First-principles data

We ran DFT (r2SCAN) on CsV3O6(SeO3)(TeO3) in No. 173 and found that its mean atomic volume is 14 Å³ per atom.
When rock salt chromium(II) sulfide is calculated with DFT (r2SCAN), the calculated energy gap is 0.0 eV.
When WOBr3 (tungsten oxytribromide) in No. 71 is calculated with DFT (r2SCAN), the E_form is -1.1 eV atom⁻¹. In the lab, WOBr3 (phase not stated) shows a formation enthalpy of -527 kJ/mol (single crystal).
When Cs2RbLuF6 in No. 14 is calculated with DFT (r2SCAN) (remark: without LO-TO splitting), the highest-frequency Γ mode without LO–TO splitting is 483 cm⁻¹.